- O vacancy with added N near the amorphous HfO2/amorphous In2O3 interface, 1.0 Å from interface 1 on the amorphous HfO2 side: TASK (remark: one site in one model; a metastable level in HSE06; the same calculation in HSE06 missed its lab check) ε(+1/0) − E_VBM, a-In2O3 1.06 eV, ε(0/-1) − E_VBM, a-In2O3 0.89 eV